1. uncovered Nb(110) surface, reaction WCl5 → WCl4* + Cl* (dissociative adsorption), A = 1.23 nm² per surface cell: r2SCAN+rVV10 R(W-Cl) in the transition-state geometry, bond broken 2.90 Å, lower bound on the size of the imaginary frequency along the reaction coordinate at the TS 111 1/cm
2. N<sub>2</sub>H<sub>4</sub>* → NH<sub>2</sub>NH* + H* step on the (0001) facet of Ru precovered with 1.3 hfac per nm², 1.59 nm² cell, hfac: hexafluoroacetylacetonate: harmonic transition-state theory on RPBE//rev-vdW-DF2 lg(k<sub>fwd</sub>/s⁻¹) at 200 °C 3.3, lg(k<sub>fwd</sub>/s⁻¹) at 300 °C 5.2, lg(k<sub>fwd</sub>/s⁻¹) at 400 °C 6.5, log10 k<sub>b</sub> (s⁻¹ per site, unit coverages) at 300 °C 0.9
3. sapphire (Al<sub>2</sub>O<sub>3</sub>), silicon substitutional on aluminum next to a hafnium substitutional on aluminum, charge +1, spin 1/2, about C3 symmetry, nucleus: Hf with 6 O at 2.04 to 2.07 Å, part of the defect, 2.7 Å from the atom with the most spin: r2SCAN on HSE06 geometries (remark: this charge is never the stable one) Voronoi spin population of the atom 0.119 electrons
4. InAlP<sub>2</sub> (P-4m2) doped with zinc to 3.4×10²⁰ cm⁻³ (3.12% of the aluminum sites), ordered alloy supercell, periodic charge-neutral doping, pristine r2SCAN lattice constants, SOC not included: LAK on r2SCAN geometries (remark: the same calculation in HSE06 missed its lab check) c-axis optical mass m*<sub>opt</sub> (undoped host, rigid bands, same hole concentration) 0.749 m_e, rigid-band in-plane (⊥ c) optical effective mass of the undoped host at the same hole density 0.591 m_e
5. uncovered Au(111) surface, reaction WCl5 → WCl4* + Cl* (dissociative adsorption), A = 1.16 nm² per surface cell: transition-state theory on rev-vdW-DF2//r2SCAN+rVV10 (remark: r2SCAN+rVV10 missed its lab check on barriers) log10 of the reaction rate per free site in s⁻¹ from the gas at 1 Torr and 100 °C 1.8, log10 of the reaction rate per free site in s⁻¹ from the gas at 1 Torr and 200 °C 1.4, log10 of the reaction rate per free site in s⁻¹ from the gas at 1 Torr and 300 °C 1.1, log10 of the reaction rate per free site in s⁻¹ from the gas at 1 Torr and 400 °C 1.0, log10 of the surface reaction rate constant in s⁻¹, starting from the adsorbed state, at 100 °C 4.3, log10 of the surface reaction rate constant in s⁻¹, starting from the adsorbed state, at 200 °C 6.0
6. InAs (F-43m), uniaxial tension along [100] superimposed on a constant hydrostatic tensile stress of 2 GPa, other stress components relaxed, stress and strain relative to the hydrostatic state: r2SCAN ε<sub>trans</sub> (⊥ load, ⊥ [010]) at ε<sub>axial</sub> = +30% -5.7 %, ε<sub>trans</sub> (⊥ load, ⊥ [010]) at ε<sub>axial</sub> = +32.5% -6.2 %, ε<sub>trans</sub> (⊥ load, ⊥ [010]) at ε<sub>axial</sub> = +35% -6.7 %, ε<sub>trans</sub> (⊥ load, ⊥ [010]) at ε<sub>axial</sub> = +37.5% -7.5 %, ε<sub>trans</sub> (⊥ load, ⊥ [010]) at ε<sub>axial</sub> = +40% -8.6 %
7. wurtzite ZnO, gallium substitutional on zinc next to a silver substitutional on zinc, charge +1, spin 1/2, about C1 symmetry, nucleus: O with 3 Zn at 1.94 to 1.99 Å and 1 Ag at 2.08 Å, 2.08 Å from the atom with the most spin: HSE06 isotropic part of the ¹⁷O hyperfine tensor -19.7 MHz, anisotropic ¹⁷O hyperfine coupling constant b (A∥ = a + 2b) -23.1 MHz, ¹⁷O quadrupole coupling constant -1.92 MHz, η<sub>Q</sub> 0.31, Voronoi spin population of the atom 0.136 electrons, integrated s spin density inside the atomic PAW sphere 0.003 electrons
8. Pd (Fm-3m), tensile axis ∥ [100], all other σ<sub>ij</sub> = 0: RPBE true tensile stress at 1% strain 0.63 GPa, true tensile stress at 2.5% strain 1.66 GPa, true tensile stress at 5% strain 3.39 GPa
9. single Cr atom adsorbed on the pristine β-Mo<sub>2</sub>N(001) surface: rev-vdW-DF2 d<sub>min</sub>(adatom–Mo) at the lowest-energy adsorption site 2.73 Å, vertical adatom height in the most favourable adsorption site, referenced to the clean surface's outermost atom 1.47 Å, Bader charge at the lowest-energy site 0.20 e, absolute Hirshfeld spin moment of the adatom at its most stable site 3.92 Bohr magnetons
10. H-adsorbed ZrN(100) (θ = 9.5 H/nm², initially adsorbate-free surface), removal of one surface atom as NH3(g), surface area of 0.84 nm² per cell: rev-vdW-DF2//r2SCAN+rVV10 (remark: not checked against measurements; an upper bound) E<sub>rem</sub>, lowest value among the sites found, any ligands sourced from the surface 2.91 eV
11. MoS<sub>2</sub> monolayer with an H adatom density of 2.9 nm⁻², surface area of 1.40 nm² per cell: r2SCAN+rVV10 (remark: a rebuilt layer, which a real surface needn't reach) valence band edge of the slab, referenced to the vacuum level -5.26 eV, slab E<sub>C</sub> relative to the vacuum level -4.32 eV
12. breaking of the Sn-O bond in a cluster model of SnO<sub>2</sub>, Sn(OH)F<sub>2</sub>-OSn(OH)<sub>3</sub>, on reaction with HF in the aqueous phase, 3 additional explicit water molecules, 1 M etchant, pathway in which the metal first binds the incoming group: ωB97M-V/SMD//B3LYP-D4 (remark: this method missed its lab check; includes the metal's uptake of water; the metal may hold too few waters; forms with a further bridge, which can be much lower, were left out) E<sub>elec</sub>(RC) rel. to isolated reactants -182.9 kJ/mol, ΔE‡_el (separated reactants → TS1, Sn-F bond formation) -144.0 kJ/mol, reaction intermediate electronic energy (bond not yet cleaved, incoming non-water group coordinated to the metal, zero at infinitely separated reactants) -238.5 kJ/mol, ΔE<sub>elec</sub> of the Sn–O bond-breaking transition state TS2 vs. separated reactants -174.0 kJ/mol, relative electronic energy of the product complex (separated reactants set to zero) -205.1 kJ/mol
13. freestanding HfO<sub>2</sub> membrane with (-111) faces and 6 cation layers, derived from the monoclinic P21/c polymorph, both faces carrying 2 H<sub>2</sub>O each, Gd-doped (2 Gd for Hf, 1 V_O) per 44 Å² cell, dopants just beneath the outermost cation layer: r2SCAN+rVV10 (remark: not checked against measurements) ECN_av(Gd) 6.95, average Gd bond length 2.321 Å, average q<sub>Bader</sub>(Gd) 2.12 e, closest Gd···Gd contact distance 3.67 Å, distance from the O vacancy to the nearest Gd atom 3.43 Å, avg. bond-vector change (far from dopants) 0.05 Å
14. amorphous In-Zn oxide (In:Zn = 1:1), O atom (bonded to 3 In; to 3 In and 1 Zn without the defect; 2.60 Å from the defect) at an O vacancy (charge 0; the missing O was bonded to 1 In and 2 Zn; nearest metals In at 1.2 Å, Zn at 1.8 Å, Zn at 1.8 Å, In at 3.4 Å and Zn at 3.5 Å): HSE06 on r2SCAN geometries (remark: such values missed their lab check; a learned potential made the glass) ¹⁷O quadrupolar coupling constant C_Q 4.77 MHz
15. diamond cubic Si (Fd-3m), Sb on Si's site next to Te on Si's site, charge 0, spin 1/2, about C3v symmetry, nucleus: Si with 4 Si at 2.35 to 2.36 Å, 3.87 Å from the atom with the most spin, mean of 3 alike: PBEsol on HSE06 geometries (remark: the cell is far too small for this state) Voronoi spin population of the atom 0.011 electrons
16. AlCl₂F adsorbed on Al-terminated D023-ZrAl₃(110): RPBE//rev-vdW-DF2 (remark: the same calculation in rev-vdW-DF2 missed its lab check on binding energies) adsorption free energy in the harmonic approximation at 200 °C and 10 Pa -0.23 eV, adsorption free energy in the harmonic approximation at 300 °C and 10 Pa 0.03 eV, adsorption free energy in the harmonic approximation at 400 °C and 10 Pa 0.29 eV
17. 8-formula-unit CaTiO<sub>3</sub> perovskite supercell with 1 Na substituted for Ca and 1 Ta for Ti, one quasi-random structure, cell and atomic positions fully optimized: PBEsol (remark: not checked against measurements; the perovskite cell's tilts and polarity may come from its cation order) E − 0.875 E(perovskite CaTiO<sub>3</sub>) − 0.125 E(perovskite NaTaO<sub>3</sub>) 24.9 meV per formula unit
18. anatase TiO<sub>2</sub>(001) with a terminal OH density of 4.7 nm⁻², band of the torsion of OH bonded to Ti (the lower in wavenumber of 2 such; 2 modes per cell), in-plane cell area of 1.3 nm²: r2SCAN+rVV10 (remark: such values missed their lab check in r2SCAN+rVV10; the real surface's full reconstruction is left out) ν̃_harm of the band's lowest-wavenumber component 506 1/cm, harmonic frequency ω of the band's highest-frequency mode 537 1/cm
19. Ga-Zn-O in the amorphous phase (Ga:Zn at. ratio 5:1), Ga atom (bonded to 5 O; 3.15 Å from the defect) at an O vacancy (charge +2; the missing O was bonded to 3 Ga; nearest metals Ga at 1.8 Å, Ga at 2.0 Å, Ga at 2.4 Å, Ga at 3.2 Å and Ga at 3.2 Å): r2SCAN (remark: such values missed their lab check; a learned potential made the glass) C_Q(⁷¹Ga) -14.5 MHz, asymmetry parameter η of the electric field gradient tensor 0.88
20. N on C's site near the interface of nitrided SiO2 on the polar faces of 4H-SiC, Si-face 4H-SiC(0001)/nitrided SiO<sub>2</sub> interface 1, 3.8 Å on the 4H-SiC side: HISS (remark: one site in one model; shallow levels aren't counted) stable charge state at the VBM of 4H-SiC 1 e, most stable charge state when E<sub>F</sub> lies at the CBM of 4H-SiC -1 e
21. initially bare bixbyite Y2O3(111), after replacing 9.3 O per nm² by S, reaction O(surface) + H2S(g) → S(surface) + H2O(g), 1.94 nm² cell: RPBE//r2SCAN+rVV10 (remark: not checked against measurements; a rebuilt layer, which a real surface needn't reach) mean ΔE<sub>rxn</sub> from zero up to this coverage 0.27 eV, mean differential reaction energy over the coverage step from 6.2 per nm² to this coverage 0.49 eV
22. the reaction Ni(CH2CHCH2)(Cp)* → Ni(CH2CHCH)(Cp)* + H* on Al/Ni-terminated NiAl(110) precovered with 3.0 (Cp) per nm², 1.64 nm² cell: harmonic transition-state theory on RPBE//rev-vdW-DF2 (remark: the barrier may be too high, as the path starts above the reactants' lowest state; may be too fast, as any rise to the separated fragments isn't counted; the reactant is unbound in this method, so this means little) lg(k<sub>fwd</sub>/s⁻¹) at 200 °C -12.5, lg(k<sub>fwd</sub>/s⁻¹) at 300 °C -8.2, lg(k<sub>fwd</sub>/s⁻¹) at 400 °C -5.2
23. amorphous InGaZnO_x (In/Ga/Zn molar ratio 3/1/2), O atom (bonded to 1 In, 1 Ga and 2 Zn; 2.90 Å from the defect) at an O vacancy holding one H (charge -1; as H on metal; the missing O was bonded to 1 In and 2 Zn; nearest metals Zn at 1.8 Å, Zn at 2.0 Å, In at 2.1 Å, In at 3.3 Å and Ga at 3.4 Å): r2SCAN (remark: not checked against measurements; a learned potential made the glass; it may ionize in a larger cell; metals trap two of the electrons, and in HSE06 such forms are almost never as stable as charge +1; without the cell's charged background, about 0.2 eV higher per unit of positive charge; with the core hole its sign may differ) initial-state oxygen 1s core-electron binding energy minus its mean value in the film without defects 0.55 eV, initial-state O 1s core-level binding energy shift relative to the same atom in the defect-free structure 0.16 eV
24. amorphous InGaZnO_x (In/Ga/Zn molar ratio 2/3/1), O atom (bonded to 2 Ga; 3.66 Å from the defect) at interstitial H (charge -1; as H on metal; nearest metals Zn at 1.6 Å, Ga at 1.7 Å, Ga at 3.2 Å, Ga at 3.5 Å and Zn at 3.6 Å): r2SCAN (remark: not checked against measurements; a learned potential made the glass; usually not the lowest form at this charge; without the cell's charged background, about 0.2 eV higher per unit of positive charge; with the core hole its sign may differ) initial-state oxygen 1s core-electron binding energy minus its mean value in the film without defects -0.66 eV, initial-state O 1s core-level binding energy shift relative to the same atom in the defect-free structure -0.19 eV